Calculated properties

[r²SCAN] Mg₂Ni₂In₃ (C2/m): EFG V_zz (Mg) = -1.31 ×10²¹ V/m², EFG asymmetry parameter η at the Mg site = 0.25, magnitude of e²qQ/h at the Mg site = 6.31 MHz, maximum magnesium nuclear quadrupole resonance (NQR) frequency = 1.87 MHz, EFG V_zz (Ni) = -1.78 ×10²¹ V/m², EFG asymmetry parameter η at the Ni site = 0.08
[r²SCAN] Ca₃ScSn₁₂ (P4/mmm): absorption cross section per particle volume (C_abs/V) for a small sphere immersed in water, 400 to 700 nm = 9.9 μm²/μm³, absorption cross section per particle volume (C_abs/V) for a small sphere immersed in water, 700 to 1350 nm = 1.9 μm²/μm³
[r²SCAN] SrLaPt₂Ge₄ (Amm2): modulus of rigidity = 39.0 GPa, E-modulus = 103 GPa, Poisson coefficient = 0.32, theoretical density = 8.78 g/cm3, bulk modulus B = 92.1 GPa, universal anisotropy index A^U = 0.21
[r²SCAN] RbAgF₃ (I4/mcm): Ag 4d contribution to N(E_F) in states per eV per Ag atom = 0.62, F 2p contribution to N(E_F) in states per eV per F atom = 0.16